Ta_Ru substitution at the Σ3 (111)[1-10] STGB in CsCl-type RuAl, solute concentration per unit boundary area: 1.62 nm⁻²
functional: RPBE
remark: not checked against measurements
segregation energy from the same sort of site in bulk RuAl (negative if bound) (most stable site): -0.48 eV